Formula, Symmetry, Method, Surface energy [J/m2]
monoclinic CdMg2Se3 (101) surface, "Cc, monoclinic", r2SCAN+rVV10, 0.58